First-principles data

Q: What does N12 give for tetragonal Au₅AgZn₄ in P4/mmm, No. 123?
A: The density of states within about 0.2 eV of the Fermi energy is 0.251 states/eV per atom.

Q: What does rev-vdW-DF2 give for a free-standing 2D crystal of monoclinic SnInS₂Br in P2₁/m, No. 11 (1 monolayer)?
A: The enthalpy of formation is -0.63 eV per atom.

Task: estimate the PET-MAD-S 1.6 (machine-learned potential) result for the (110) surface of Mg2Y3Ag in P4/mmm (10.4 Å film).
Answer: γ_surf 1.02 J m-2

Task: estimate the PET-OMAD-S (machine-learned potential) result for a neutral hafnium-site vacancy (VHf) (site 3 of 3) in triclinic Hf₃Sn₂Se₅Te₅ in P1, No. 1 (30 atoms per supercell, pure elements as reference) (remark: doubtful: it includes the strain energy of another functional's geometry).
Answer: E_f 4.56 eV